{"compound": "FeTeCl7", "space_group": "P1", "method": "r2SCAN+D3(BJ)", "remark": "doubtful", "effective mass of electrons [mₑ]": 7.47}
{"compound": "GaAsO4", "space_group": "P21/c", "method": "DFT-r2SCAN", "effective mass of electrons [mₑ]": 0.28}
{"compound": "WS2", "space_group": "P-6m2", "system": "1.5 GPa", "method": "HSE06+D3", "effective mass of electrons [mₑ]": 0.55}
{"compound": "C18H10Cl2O2S2", "space_group": "P-1", "method": "HISS", "remark": "doubtful", "effective mass of electrons [mₑ]": 4.68}